First-principles data

crystal & method & remark & result \\
\hline
single Cr atom on freestanding monolayer 1H-MoS$_2$ with an O_S substitutional defect in the upper face & HSE06+rVV10 on r2SCAN+rVV10 geometries & not checked against measurements; the path crosses beside the opening; assumes that the spin changes freely & penetration barrier from above, relative to the landing site 3.61 eV; E$_a$ for penetration of the sheet from below, from the landing site 3.53 eV; cross-layer diffusion barrier from the global-minimum site 3.77 eV \\
isolated Zn atom on free-standing Stone-Wales-defected graphene & RPBE on r2SCAN+rVV10 geometries & not checked against measurements & through-plane migration barrier across the sheet from the landing site 6.26 eV \\
single Mo atom on freestanding pristine monolayer 1H-MoTe$_2$ & r2SCAN+rVV10 & not checked against measurements; a trap on the path costs more to leave; assumes that the spin changes freely & through-plane migration barrier across the sheet from the landing site 1.07 eV \\
one Ag atom on free-standing monolayer 1H-TaS2 with two S vacancies, one in each face and as close as they can be & r2SCAN+rVV10 on rev-vdW-DF2 geometries & not checked against measurements; assumes that the spin changes freely; noisy, as this method makes the sheet falsely magnetic & through-plane migration barrier across the sheet from the landing site 1.75 eV \\